DFT results

We ran MACE-MPA-0 (machine-learned potential) on the (010) face of Ta$_{2}$Mg$_{2}$O$_{7}$ in P$\bar{1}$, No. 2 (10.3 Å film) and found that its surface energy is 0.91 J/m2.

We ran r2SCAN+rVV10 on the (100) face of NiCs$_{2}$Cl$_{5}$ in I4mm, No. 107 (10.8 Å film) and found that its net magnetic moment is 0.12 μB/atom.

When the (100) surface of Ba4Bi2S in C2/m (12.3 Å film) is calculated with HISS+SOC, the computed band gap is 0.30 eV.

When a neutral In-on-Na antisite defect (5-fold site) in In$_{2}$Na$_{2}$SiS$_{6}$ in Cc, No. 9 (44-atom cell, from the pure elements) is calculated with PBEsol, the formation energy is 2.02 eV.